bare MgO(100) surface, Si atom (bonded to 3 H and N, and to O of the surface) of intact adsorbed trisilylamine, adsorbed at a surface density of 0.71 × 10¹⁴ per cm² | r2SCAN+rVV10 (remark: at best metastable, as a reacted form is lower) | shortest bond length Si-H: 1.54 Å | longest bond length Si-H: 1.56 Å | bond length Si-N: 1.82 Å | bond length Si-O (to the surface): 1.70 Å | height above the adsorbate-free surface's top heavy atom: 1.8 Å
TiSi<sub>2</sub> in #70, C54 phase, b < a < c, (001)[110] shear, all other stress components relaxed | DFT-r2SCAN | distance between the Si-Si neighbours that the load stretches most (at 28% shear strain): 3.061 Å
TaAs in I41md, free-standing 1.17 nm thick (001) film, 8 atomic layers, unlike faces with the top one Ta-terminated | DFT-r2SCAN (remark: not checked against measurements; magnetic here, unlike the bulk, perhaps spuriously) | excess energy over the bulk crystal (0 K): 0.408 eV/atom | excess energy per nominal surface area (0 K): 2.20 J/m²
gas-phase dissociation Mg(OH)(OEt) → Mg(OH) + OEt | B2GP-PLYP-D3(BJ)//ωB97X-D3(BJ) (remark: not checked against measurements; a structure keeps a stray imaginary mode) | bond dissociation energy at 0 K: 4.04 eV